DFT results

formula & symmetry & functional & remark & mixing enthalpy with respect to P2/m Ca2ScAgTe4 and P2/m Sr2ScAgTe4 [meV atom⁻¹] \\
\hline
monoclinic AgScCaSrTe4 & P2/m & WC & doubtful: it includes the strain energy of another functional's geometry & -10.84 \\